Task: estimate the r2SCAN+rVV10 result for USr2Cs3Te6 in C2/m.
Answer: unsigned on-site spin magnetic moment (U, w/ SOC) 1.52 μ_B